Simulation summary

tetragonal ZrTaN(001) surface (P4/nmm) | RPBE | adsorption energy of H by RPBE: 0.267 eV